Calculated properties

AuZn [P-6m2]; r2SCAN; density of states within about 0.2 eV of the Fermi level 0.363 states/eV per atom
Rh5W3 [Amm2, #38]; HSE06; density of states within about 0.2 eV of the Fermi level 0.585 states/eV per atom; shear modulus (Hill average) 167.5 GPa; Young's modulus (Hill average) 429.0 GPa; Poisson's ratio (Hill average) 0.281; longitudinal speed of sound in a polycrystal 5.926 km/s; transverse speed of sound in a polycrystal 3.273 km/s
AgLuMg2 [F-43m, #216], in the Mg2LaAg lattice; HSEsol; density of states within about 0.2 eV of the Fermi level 0.548 states/eV per atom; mean Fermi velocity 6.727 10⁵ m/s
Ca2HN [P-3m1, #164]; vdW-DF2 (remark: without LO-TO splitting); top optical phonon 753 cm-1
CuIn3S2Sb2 [P-4m2, #115]; r2SCAN+SOC; density of states within about 0.2 eV of the Fermi level 0.142 states/eV per atom
Mg3SSeTe [Imm2, #44]; PBEsol; lowest optical phonon at the zone centre (negative if imaginary) 54.20 cm⁻¹; mean electronic relative permittivity 4.963; long-wavelength refractive index (mean over directions) 2.228
MgCd3S3Se [P3m1]; PBEsol (remark: doubtful); mean electronic relative permittivity 5.919; long-wavelength refractive index (mean over directions) 2.433
TiTaRuAl5 [P4/mmm]; PBEsol; energy of formation -0.29 eV/atom
ordered WSi0.5Ge1.5 [C2, #5]; PBEsol; volume 14.5 Å³/atom
Al4GaInP2Sb4 [Cm, #8]; HSE06; mean distance from Ga to its 4 nearest neighbours 2.558 Å; mean distance from In to its 4 nearest neighbours 2.701 Å
Mg2S2Se3TeZn4 [C2, #5]; GLLB-SC; calculated band gap 2.72 eV
AuBr3ClK2 [Amm2, #38]; PET-MAD-S 1.6 (machine-learned potential); bulk modulus 14 GPa
Fe2GaY2 [Immm, #71], in the Y2Ru2Ga lattice; LDA; net moment 0.39 μB/atom
CaO8P2Zr [C2/m, #12]; PBEsol; bulk modulus 67 GPa
MoTaAlC [P63mc]; PET-OMat-S (machine-learned potential); volume 14.1 Å³/atom
Hg4SSe2Te [R3m]; PET-OMat-S (machine-learned potential); bulk modulus 39 GPa